Simulation summary

Calculations on ordered NbSe$_{0.2}$S$_{0.8}$ [P$\bar{6}$m2] (spin-orbit: if heavy) with phonons alone in r2SCAN, at 300 K yield an intrinsic (phonon-limited) resistivity ρ$_{e}$-ph at T = 300 K (r²SCAN plus SOC correction, if any) of 27.00 micro-ohm cm and a r2SCAN electron mean free path at 300 K, including any spin-orbit correction of 3.6 nm.
Calculations on Hf2C [R-3m] with r2SCAN+D4 yield a ΔH$_{f}$ of -0.74 eV/atom.